We ran PBE0-D3(BJ)/SMD//B3LYP-D4 with 12 explicit outer waters on the aqueous equilibrium [Co(H2O)6]²⁺ + C7H5N2⁻ ⇌ [Co(C7H6N2)(OH)(H2O)3]⁺ + 2 H2O (ligand, in any protonation state: benzimidazole) (remark: the same calculation in ωB97M-V/SMD missed its lab check; the method's mean absolute error on like measurements is 3.3 log units) and found that its base-10 logarithm of the binding constant K at 25 °C is 8.8.

We ran rev-vdW-DF2//r2SCAN+rVV10 on the reaction Cu(tfac)* → Cu vacancy + Cu(tfac)(g) (tfac = trifluoroacetylacetonate) at a top Cu atom (originally bonded to 3 Cl) on (110) surface of CuCl (lateral cell area of 1.60 nm²) (remark: not checked against measurements; the whole slab distorted, so it may not be the real surface) and found that its E$_{des}$ of the etch product is 1.96 eV.

When the reaction Ru(PhEt)* → Ru(cyclo[C(CHCH3)CHCHCHCHCH])* + H* on Ru(0001) (PhEt: ethylbenzene) is calculated with harmonic transition-state theory on RPBE//rev-vdW-DF2 (remark: an adsorbate's ring lies on the surface, and has nearly left its metal), the log10 of the reverse rate constant in s⁻¹ at 300 °C, per site at unit coverages is 7.1.

We ran r2SCAN-D4//ωB97X-D3(BJ) on the gas-phase protolysis TaH2I3 + H2 → TaH3I2 + HI (remark: the same calculation in ωB97M-V missed its lab check on activation energies; the saddle lies below the separated products) and found that its Δ‡H at 298 K (singlet PES, referenced to separated reactants) is 143.3 kJ mol⁻¹.

We ran r2SCAN+rVV10 on polar orthorhombic (Pca21) ZrO2 with Nd on 6.25% of the cation sites and compensating vacancies on 1.56% of the O sites ((111) film at -2% biaxial strain, one quasi-random Zr30Nd2O63 cell, lowest unconstrained path found for polarization reversal in 32 formula units) (remark: 4f levels left out) and found that its V‡ per cation site is 33.95 Å³ and its theoretical energy band gap (at the transition state) is 3.89 eV.

When crystalline InGaZnO$_{4}$ (R3m) at a substitutional Mn doping level of 1.4×10²¹/cm³ (Ga-site fraction 11.1%) (Ga and Zn separated into different layers, periodic neutral dopants, undoped r2SCAN lattice parameters, site sym. m) is calculated with r2SCAN (remark: not checked against measurements), the total spin moment per impurity is 4 μ_B.

We ran r2SCAN+rVV10 on initially bare GaN(10-10), after adsorbing 3.0 HBr per nm² (0.99 nm² cell) (remark: from a provisional projection) and found that its mean ICOHP per Br–Ga bond, added Br with 1 Ga neighbours is -6.40 eV and its mean ICOBI per Br–Ga bond, added Br with 1 Ga neighbors is 0.89.

When Si$_{2}$Cl$_{6}$/a-HfO$_{2}$ (6.7 F nm⁻²) (coverage 0.84 per nm², reacted: split into Si2FCl5 (with F from the surface, on Hf) and Cl (on Hf), 1 Si-Cl bond opened) is calculated with ωB97M-V//r2SCAN+rVV10 (remark: not checked against measurements; one small patch, and a learned potential made the glass; the surface is metastable, as it has a lower form; other products may be lower), the adsorption energy with surface reaction, referenced to the gas-phase molecule (exothermic negative) is -1.33 eV.

We ran transition-state theory on rev-vdW-DF2//r2SCAN+rVV10 on the etch step CH3F(g) → CH3 (on 1 O) + F (on 2 Ga), with the surface's Ga-O parted (CH3F breaking its C-F bond) on clean β-Ga$_{2}$O$_{3}$(010) surface (periodic slab with a lateral area of 1.37 nm²) (remark: not checked against measurements; the surface is metastable, as it has a lower form) and found that its log10 of the reaction rate per free site in s⁻¹ from the gas phase at 1 Torr and 250 °C is -4.7, its log10 of the reaction rate per free site in s⁻¹ from the gas phase at 1 Torr and 600 °C is -1.9, its common logarithm of the rate coefficient in s⁻¹ for crossing the barrier from the adsorbed state at 25 °C is -9.9, its common logarithm of the rate coefficient in s⁻¹ for crossing the barrier from the adsorbed state at 250 °C is -0.5 and its common logarithm of the rate coefficient in s⁻¹ for crossing the barrier from the adsorbed state at 600 °C is 4.5.

We ran rev-vdW-DF2 on the elementary step HCOOH* → CHOH* + O* on EtCp-covered Rh(211) (1.7 EtCp nm⁻²) (simulation cell of 1.78 nm² in the surface plane) (remark: this method missed its lab check on clean surfaces' barriers; the clean surface's cell may differ in width) and found that its difference in gas-referenced transition-state energy between the covered and clean surfaces (covered − clean) is -0.05 eV.

When Nb on Ga's site in zinc-blende GaP (space group F-43m) (charge +1, spin 1/2, about D2d symmetry, nucleus: P with 3 Ga at 2.39 to 2.41 Å and 1 Nb at 2.42 Å, 2.42 Å from the atom with the most spin, mean of 4 alike) is calculated with HSE06 (remark: the isotropic part lacks core polarization), the A$_{iso}$(³¹P) is -51.4 MHz and the ³¹P anisotropic hyperfine coupling constant b (A∥ = a + 2b) is -3.72 MHz.

We ran RPBE//rev-vdW-DF2 on the reaction Mo((CH3)3CN)2(N(CH3)2)2* → Mo((CH3)3CN)2(N(CH3)2)* + N(CH3)2* on Si-terminated Mo5Si3(110) (remark: the barrier may be far too high, as the top wasn't joined to the reactant; no saddle, as the path falls straight to the products) and found that its E$_{a}$,app along the proposed path (gas-phase reactant as reference) is 1.01 eV.

When the aqueous cleavage of the Ge-O bond of Ge(GeH3)(OH)2-OGeH3 (a cluster model of germanium's native oxide) by HF with H3O⁺ (reactants plus 3 explicit H2O, preformed etchant complex conc. 1 M, associative mechanism, alt. to lowest path found) is calculated with ωB97M-V/SMD//B3LYP-D4 (remark: this method missed its lab check), the effective activation Gibbs energy at 25 °C (maximum rise above the lowest preceding minimum, reactants included) is 23.5 kJ mol⁻¹.

When the product complex of the gas-phase protolysis Sb(N(CH$_{3}$)$_{2}$)3 + N$_{2}$H$_{4}$ → Sb(N(CH$_{3}$)$_{2}$)2(NH$_{2}$NH) + HN(CH$_{3}$)$_{2}$ (spin singlet) is calculated with ωB97M-V//ωB97X-D3(BJ) (remark: not checked against measurements), the H$_{rel}$ (298 K, separated reactants as zero) is -25.3 kJ mol⁻¹.

When an O atom (bonded to 2 In and 1 Ga; 2.94 Å from the defect) at an O vacancy holding two H (charge 0; as two H on metals; the missing O was bonded to 2 In and 2 Ga; nearest metals Ga at 2.2 Å, In at 2.3 Å, In at 2.4 Å, Ga at 2.5 Å and In at 3.4 Å) in amorphous In-Ga-Zn-O (In:Ga:Zn = 2:3:1) is calculated with HSE06 on r2SCAN geometries (remark: such values missed their lab check; a learned potential made the glass), the nuclear quadrupole coupling constant C_Q of ¹⁷O is 5.79 MHz.

When O interstitial near the amorphous HfO$_{2}$/amorphous In$_{2}$O$_{3}$ interface (0.3 Å deep in the a-HfO$_{2}$ layer measured from interface 2, with bonds to 1 Hf and 2 O when charged +2, and to 3 Hf when charged -2) is calculated with TASK (remark: one site in one model; a metastable level in HSE06; not converged with the cell's size; its depth differs with its charge; the same calculation in HSE06 missed its lab check), the 0/-1 CTL referenced to the VBM of amorphous In$_{2}$O$_{3}$ is 1.28 eV.

When the reaction H(g) → H(surface) on 4H-SiC(11-20), clean before adsorbing 7.5 H nm⁻² (lateral cell area of 1.07 nm²) is calculated with HSE06//r2SCAN+rVV10 (remark: r2SCAN+rVV10 missed its lab check on metals), the average reaction energy from zero to this coverage is -3.56 eV.

When one argon atom captured by a single vacancy in cubic Pd (space group Fm-3m) (Ar coordinated by 12 Pd) is calculated with r2SCAN (remark: run without spin, though r2SCAN would give the crystal moments), the shortest Ar-Pd interatomic distance is 2.84 Å and the Ar offset from the closest perfect-lattice Pd position (a vacancy) is 0.00 Å.

When an isolated Ni adatom on Mo(211) is calculated with PBEsol (remark: the same calculation in r2SCAN+rVV10 missed its lab check on metal adatoms), the adsorption energy relative to the free atom (negative = bound) is -5.606 eV.

When the etch step *ZnF2 + *O + HF(g) + HF(g) → *ZnF2-F + *O-H + HF(g), where F is shared with Zn and Zn (HF splitting its H-F bond over ZnF2 and O, with a second HF as the proton's relay) on fluorinated ZnO(0001) (wurtzite) with a bridging-F coverage of 5.6 nm⁻² (periodic slab with a lateral area of 1.08 nm²) is calculated with rev-vdW-DF2//r2SCAN+rVV10 (remark: not checked against measurements; a barrierless path may exist; a higher saddle may lie on the way; the polar slab has an unscreened field; the saddle covers only a later part of the step), the activation energy from the adsorbed state is 0.56 eV and the ΔE‡ measured from the separated reactants is -1.13 eV.

We ran HSE06 ΔSCF on r2SCAN+rVV10 geometries on a surface F atom (bonded to Al; accepting an H bond from S; level with the adsorbate-free surface's top heavy atom; one of 5 alike) beside intact adsorbed EtSH on AlN(0001) with 3/4 ML of F (1 ML = one per top-layer Al atom) (at a coverage of 1.00/nm²) (remark: its lab check passed, but had no case like this; the slab has an unscreened polarization field; the slab's own field lowers the top's lines by roughly 0.55 eV against the substrate's; a bond of the surface opens) and found that its E$_{B}$(F 1s) (adsorbate-free surface E$_{vac}$ = 0, calibrated to one experimental line) is 690.43 eV.

We ran DD-PBE0 on HSE06 geometries on a nearest-neighbor S$_{O}$–C$_{Si}$ pair in alpha-quartz SiO$_{2}$ (charge -1, spin 1/2, about C1 symmetry, nucleus: Si with 4 O at 1.61 to 1.63 Å, 2.62 Å from the atom with the most spin) (remark: a lower, rearranged state exists) and found that its net spin within the atom's Voronoi cell is 0.004 electrons.

We ran HSE06 on r2SCAN+rVV10 geometries on wurtzite Al0.67Sc0.33N with Zn on 4.17% of the cation sites and Si on 4.17% of the cation sites (stress-free, one quasi-random Al28Sc16Si2Zn2N48 cell, uniform polarization reversal through the layered hexagonal structure) and found that its theoretical energy band gap (at the transition state) is 2.92 eV.

We ran ωB97M-V//r2SCAN+rVV10 on NF$_{3}$ adsorbed at the bare (100) facet of MgO (coverage 0.71 per nm², reacted: split into NF (on Mg and O) and 2 × F (on Mg), 2 F-N bonds opened) (remark: not checked against measurements; other products may be lower) and found that its adsorption energy with surface reaction, referenced to the gas-phase molecule (exothermic negative) is -1.06 eV.